Calculations on Sc6O (space group P-31m) with r2SCAN yield a lowest optical phonon at the zone centre (negative if imaginary) of 150.6 cm⁻¹.
With LDA, we obtain for Ni4HgSb (space group C2/m) a volume of 13.0 Å³ per atom.
With r2SCAN, we obtain for ZnAg2TiS4 (space group I-4) a hole mass (harmonic mean over directions) of 1.069 m_e.
With MACE-MPA-0 (machine-learned potential), we obtain for Au2CuSn (space group Pm) (remark: without LO-TO splitting) a highest zone-center phonon frequency of 182 cm⁻¹.